DFT results

formula  space group  system  theory  remark  result  lab value
one Ir atom on free-standing pristine monolayer MoS₂ in the 1H phase, under 4% biaxial tension  -  -  rev-vdW-DF2 on r2SCAN+rVV10 geometries  the same calculation in r2SCAN+rVV10 missed its lab check  E_ads at the most favorable site, referenced to the isolated atom, positive for binding 4.06 eV; penetration transition-state energy vs. free atom -2.73 eV  -
amorphous Si2N2O with 1.7 NH2, 3.4 OH and 3.4 NH per nm²  -  reaction N-H* + PH2(tBu) → N-PH(tBu)* + H2 (PH2(tBu) = (tert-butyl)phosphine), 1.18 nm² cell  ωB97M-V//r2SCAN+rVV10  not checked against measurements; its edge-sharing tetrahedra may be unusually reactive; one patch of a glass that a learned potential made; the gaseous product is hardly bound there; the slab has a lower form  E(adsorbed products) − E(separated reactants) -0.01 eV  -
a-Ga-Zn-O (cation ratio Ga:Zn = 5:1)  -  Ga atom (neighbours O at 1.84, 1.87 and 1.88 Å; H at 1.52 Å; nearest metal Zn at 2.94 Å; 1.52 Å from the defect) at an O vacancy holding one H (charge -1; as H on metal; the missing O was bonded to 3 Ga; nearest metals Ga at 1.5 Å, Ga at 1.7 Å, Ga at 2.1 Å, Ga at 3.2 Å and Ga at 3.4 Å)  HSE06 on r2SCAN geometries  such values missed their lab check; a learned potential made the glass; metals trap two of the electrons, and in HSE06 such forms are almost never as stable as charge +1  ⁷¹Ga C_Q -23.9 MHz; quadrupolar asymmetry 0.53  -
reaction Al(C2H5)3Cl* + ScCp2* → Sc(C2H5)Cp2* + Al(C2H5)2Cl* on Al/Sc-terminated Al3Sc(111)  -  -  optB88-vdW//rev-vdW-DF2  this method puts whole depositions too far uphill  reaction energy with each species adsorbed separately -0.23 eV  -
extra S atom on the surface of free-standing puckered monolayer GeS  -  -  r2SCAN+rVV10 with spin–orbit coupling  the same atoms are lower as another defect; such values missed their lab check  (−/2−) thermodynamic transition level above the valence band edge 2.38 eV; (−/2−) thermodynamic transition level below the conduction band edge -0.42 eV; position of the -1/-2 defect transition level relative to E_vac -2.96 eV  -
β-Si₃N₄  P6₃/m  tantalum in an interstitial position, charge +3, spin 1, about S6 symmetry, nucleus: Si with 4 N at 1.73 to 1.75 Å, 5.77 Å from the atom with the most spin, mean of 6 alike  r2SCAN on HSE06 geometries  -  net spin within the atom's Voronoi cell 0.000 electrons  -
a-Ga-Zn-O (cation ratio Ga:Zn = 2:1)  -  O vacancy holding one H (charge 0; as H on metal; the missing O was bonded to 2 Ga and 1 Zn; nearest metals Zn at 1.9 Å, Ga at 2.0 Å, Ga at 2.5 Å, Ga at 2.7 Å and Ga at 3.2 Å)  HSE06 on r2SCAN geometries  not checked against measurements; a learned potential made the glass; this form is never the stable one in HSE06  rms width of the whole ESR spectrum from In, Ga and H hyperfine coupling 132.6 mT; rms EPR linewidth ΔB_rms (whole pattern, In, Ga and H hyperfine structure, top-contributing nucleus left out) 2.7 mT; participation ratio (PR) of the spin density as a fraction of a roughly 170-atom cell 0.025  -
greenockite (CdS)  -  chlorine incorporated on the sulfur sublattice  r2SCAN+rVV10 with HSE06 band edges + a hydrogenic model with r2SCAN's band mass  this method missed its lab check  (+/0) thermodynamic transition level above the valence band edge 2.20 eV; (+/0) thermodynamic transition level below the conduction band edge 0.03 eV  CdS (P63mc): defect level below the conduction band 32.7 meV (for Cl, donor, S site)
S substituting for W at the (103)[010] symmetric tilt grain boundary in C11b WSi2  -  one solute atom per 1.00 nm²  PBEsol  not checked against measurements  E_seg at the most stable segregation site, relative to a substitutional site in bulk WSi₂ (negative if bound) -1.22 eV  -
α-SiO₂(0001) (quartz) with 9.7 geminal Si–OH groups per nm²  -  Si atom (in C3H9Si; bonded to 3 C, and to O of the surface) of the adsorbed product of the step O-H* + SiMe3(NMe2) → O-SiMe3* + HNMe2, adsorbed at a surface density of 0.70 × 10¹⁴ per cm²  r2SCAN ΔSCF on r2SCAN+rVV10 geometries  not checked against measurements; the product may have lower forms  Si 2p3/2 binding energy shift with respect to Si bound to one N and 3 C in gaseous (dimethylamino)trimethylsilane 0.70 eV; initial-state part of the Si 2p3/2 shift (relative to Si bonded to N and 3 C in gaseous SiMe3(NMe2)) 1.18 eV; final-state (screening) part of the Si 2p3/2 shift (relative to Si bonded to N and 3 C in gaseous SiMe3(NMe2)) -0.48 eV  -
CH₃C(CH₂)CH₃* → CH₃C(CH₂)CH₂* + H* on Al/Rh-terminated RhAl(110)  -  -  rev-vdW-DF2  -  C-H bond length in the transition state (breaking bond) 1.53 Å; transition-state imaginary-mode wavenumber with immobile slab atoms, sign dropped 884 cm⁻¹; q_Bader(ads) at the TS -0.18 e; ZPVE correction to the forward barrier height -0.15 eV  -
gaseous IrCp(C2H4)  -  name: (cyclopentadienyl)(ethylene)iridium  ωB97M-V without VV10//ωB97X-D3(BJ)  not checked against measurements  mean static electronic polarisability 16.9 Å^3  -